Computed values

We ran DFT (PBEsol) on cubic Mg₃CdTe₄ (P4̄3m) and found that its volume is 33.6 Å³/atom. We ran DFT (r2SCAN) on orthorhombic WRu₂Ag (Ama2) and found that its volume is 14.7 Å³/atom.